Calculated properties

| Crystal | Symmetry | Case | experimental value | Functional | Remark | Result |
|---|---|---|---|---|---|---|
| ordered Cd0.5Zn0.5S0.5Se0.5 | Pmm2, No. 25 | neutral Se-on-S antisite, +0.75% biaxial strain in the (100) plane ({100} in the parent tetragonal cell), 32-atom supercell, referenced to the pure elements | - | revPBE+D3(BJ) | doubtful: it includes the strain energy of another functional's geometry | formation enthalpy 0.5 eV |
| PtTe2 | P-3m1 | (11-20) surface, 8.1 Å film | - | LDA | - | average nearest-neighbor distance ⟨dNN⟩ 2.583 Å; height difference between the highest and lowest nuclei in the film 5.959 Å; shortest interatomic distance 2.560 Å |
| 4H-Ag | P63/mmc | (10-10) surface, 5.1 Å film | Ag (Fm-3m): mean surface energy 1.14 J/m² (crystal-vapor) | PBE | - | specific surface energy 0.7 J/m^2 |
| ordered Hf0.25Zr0.75SiS | I4mm, No. 107 | As incorporated on the Si sublattice, dopant: As, 25% | - | r²SCAN | - | a-axis lattice constant 5.078 Å; unit-cell edge length c 16.01 Å; mean dopant–neighbour distance over the 8 closest atoms 2.677 Å; volumetric strain based on volume per atom 1.359 % |